## Co2MnGa (space group P4/mmm, tetragonal)
r2SCAN results
unscreened Drude plasma frequency ħω_p: 3.74 eV
minimum unscreened plasma energy over polarizations: 3.56 eV
lowest plasmon energy ħω_pl: 17.26 eV
percentage of solar radiation absorbed by an opaque slab: 47 %
visible light transmission (VLT) through a 10 nm film: 24 %
spectral extent of optical hyperbolicity: 0.00 eV

## K2Y4Cu4Se9 (space group C2/m, monoclinic)
r2SCAN shifted to the HSE06 gap results
refractive index in the long-wavelength limit: 2.59
ion-clamped dielectric constant: 6.73
refractive index n (λ = 589 nm): 2.87
long-wavelength birefringence: 0.126
birefringence at 589 nm: 0.195
threshold energy for direct absorption of 1 per micrometer: 2.61 eV

## C14H13Cl2NO3 (space group P-1, triclinic)
r2SCAN+rVV10 results
hole mass mh at 17 degrees from [1−1−1]: 9.6 m_e
hole mass mh at 5 degrees from [1−11]: 14 m_e

## Y2Ru4Ge3P (space group P4mm, tetragonal)
r2SCAN results
stiffness coefficient c11: 256 GPa
stiffness coefficient c12: 109 GPa
stiffness coefficient c13: 102 GPa
stiffness coefficient c33: 231 GPa
stiffness coefficient c44: 70.4 GPa
stiffness coefficient c66: 111 GPa

## TbPuPBr2 (space group P3m1)
r2SCAN+rVV10 results
⟨V_Bader⟩(Tb): 17.0 Å³
⟨V_Bader⟩(Pu): 21.6 Å³
⟨V_Bader⟩(P): 27.7 Å³
⟨V_Bader⟩(Br): 35.7 Å³

## Mg2ZnIn (space group I4/mmm, tetragonal)
r2SCAN results
number of 3d electrons per zinc atom in filled states: 10
Zn 3d-band center vs. EF (occupied states): -7.52 eV
number of 5s electrons per indium atom in filled states: 1.7
In 5s-band center vs. EF (occupied states): -5.85 eV
number of 5p electrons per indium atom in filled states: 3.5
In 5p-band center vs. EF (occupied states): -2.91 eV

## Nb4AuZnC2 (space group P-6m2)
r2SCAN results
real part ε1 of the complex permittivity for 633 nm light: 4.2
absorptive part ε2 of the complex permittivity for 633 nm light: 21

## La3Pd4In2 (space group C2/m, monoclinic)
r2SCAN results
spectral extent of optical hyperbolicity: 0.00 eV
interband ε2 averaged over 800–2500 nm: 36

## HfCo6P4 (space group P-6m2)
r2SCAN results
CIELAB lightness L*: 76
CIE 1976 a* coordinate: 0.00
colour coordinate b*: 2
CIELAB chroma C*: 2

## ThP2S6 (space group P42/m, tetragonal)
r2SCAN+rVV10 shifted to the HSE06 gap results
threshold energy for direct absorption of 1 per micrometer: 3.76 eV
calculated optical absorption onset relative to Eg: 0.26 eV
threshold energy for direct absorption of 10 per micrometer: 3.87 eV
absorption coefficient at 589 nm from direct transitions: 0.00 per μm
photovoltaic efficiency limit of a 0.5 μm film from direct optical transitions: 0.4 %

## IrPt4 (space group R-3m, rhombohedral)
r2SCAN results
real part ε1 of the complex permittivity for 633 nm light: -26
absorptive part ε2 of the complex permittivity for 633 nm light: 24

## IrPdSb4 (space group P21/c, monoclinic)
r2SCAN results
mean atomic volume: 22.8 Å^3/atom

## AgBi2SnSe4 (space group P2/m, monoclinic)
r2SCAN+rVV10 results
unscreened Drude plasma frequency ħω_p: 3.89 eV
minimum unscreened plasma energy over polarizations: 3.06 eV
lowest plasmon energy ħω_pl: 15.76 eV
percentage of solar radiation absorbed by an opaque slab: 43 %
visible light transmission (VLT) through a 10 nm film: 13 %
spectral extent of optical hyperbolicity: 0.12 eV

## LiBrF4 (space group I-4, tetragonal)
r2SCAN results
energy offset between the first and second valence bands: 1.48 eV

## Hf4ZrCu (space group P4/mmm, tetragonal)
r2SCAN results
average Hf Bader charge: 0.34 e
average Zr Bader charge: 0.14 e
average Cu Bader charge: -1.25 e

## TlSrCl3 (space group Cmcm, orthorhombic)
r2SCAN+rVV10 shifted to the HSE06 gap results
threshold energy for direct absorption of 1 per micrometer: 5.18 eV
calculated optical absorption onset relative to Eg: 0.29 eV
threshold energy for direct absorption of 10 per micrometer: 5.79 eV
absorption coefficient at 589 nm from direct transitions: 0.00 per μm
photovoltaic efficiency limit of a 0.5 μm film from direct optical transitions: 0.0 %